crystal & system & theory & remark & smallest-magnitude principal value of the ¹³⁹La hyperfine tensor [MHz] & principal ¹³⁹La hyperfine coupling of second-largest magnitude [MHz] & ¹³⁹La A-tensor principal component (largest in magnitude) [MHz] \\
\hline
A-type lanthana & Hf–vacancy defect pair (HfLa–VO), charge 0, spin 1/2, on the O site with 4 La at a mean 2.39 Å, about Cs symmetry, nucleus: La with 7 O at 2.37 to 2.88 Å, 3.75 Å from the atom with the most spin, mean of 2 alike & HSE06 & hardly checked against measurements for such a metal; this charge is never the stable one; the orbital term is left out, and may be large; the isotropic part lacks core polarization & -9.81 & -15.8 & -17.3 \\